Computed values

We ran RPBE//rev-vdW-DF2 on Mo(N(CH3)2)3 adsorbed on Mo(110) (remark: the same calculation in rev-vdW-DF2 missed its lab check) and found that its formation energy (against Mo(s), CH4(g), NH3(g) and H2(g)) is 6.55 eV.
We ran HISS on substitutional N at the O site in low-density amorphous InGaZnO<sub>4</sub> (ρ = 4.75 g/cm³) (at an O site originally bonded to Ga at 1.83 Å, Ga at 1.85 Å, Zn at 1.90 Å, Fermi level at the conduction band minimum, against ½N2 and ½O2) (remark: a learned potential made the glass; not checked against measurements, and a related check on crystals missed; one site in one model; includes a lasting rearrangement of the glass) and found that its formation energy (charge +1) is 6.82 eV.
When CH2CHCHCH adsorbed on Ru(0001) is calculated with optB88-vdW//rev-vdW-DF2 (remark: the same calculation in rev-vdW-DF2 missed its lab check), the formation energy (against CH4(g) and H2(g)) is 2.72 eV.
When SiN adsorbed on Al-terminated RuAl(100) is calculated with optB88-vdW//rev-vdW-DF2 (remark: the same calculation in rev-vdW-DF2 missed its lab check), the formation energy (against NH3(g), SiH4(g) and H2(g)) is -0.08 eV.
We ran HISS on one F atom replacing one O atom in amorphous In-Ga-Zn oxide (In:Ga:Zn atomic ratio 3:2:1) (mean over sites, Fermi level at the conduction band minimum, against ½F2 and ½O2) (remark: a learned potential made the glass; not checked against measurements; some of its traps are shallow in r2SCAN, and may ionise in a larger cell) and found that its formation energy (charge -1) is 0.38 eV.
When Cp adsorbed on Rh(111) precovered with 4.0 CO per nm² (1.01 nm² cell) is calculated with optB88-vdW//rev-vdW-DF2 (remark: the same calculation in rev-vdW-DF2 missed its lab check on clean surfaces), the formation energy (against CH4(g) and H2(g)) is 3.38 eV and the change in adsorption energy from the clean surface (positive if weaker) is -0.32 eV.
When CN/t-MoSi<sub>2</sub>(112) (Si-terminated) is calculated with rev-vdW-DF2 (remark: this method missed its lab check), the formation energy (against CH4(g), NH3(g) and H2(g)) is 2.31 eV.
When CH<sub>3</sub>CH<sub>2</sub>C(O)CHCCHCH on the (211) surface of iridium is calculated with RPBE//rev-vdW-DF2 (remark: the same calculation in rev-vdW-DF2 missed its lab check), the formation energy (against CH4(g), H2O(g) and H2(g)) is 7.79 eV.